Calculations on the gas-phase reaction B(OEt)3 + NH3 → B(NH2)(OEt)2 + EtOH with transition-state theory on ωB97M(2)//PBE0-D3(BJ) (remark: not checked against measurements; the barrier from the reactants' complex may be much higher) yield a log10 of the pseudo-first-order rate constant in s⁻¹ at 100 Pa of co-reactant and 200 °C of -9.6, a log10 of the pseudo-first-order rate constant in s⁻¹ at 100 Pa of co-reactant and 300 °C of -7.5 and a log10 of the pseudo-first-order rate constant in s⁻¹ at 100 Pa of co-reactant and 400 °C of -6.0.